Calculated properties

Q: What does DFT (PBEsol) give for tetragonal Pt8Ge [I4/mmm, #139]?
A: The volume is 15.0 Å³ per atom.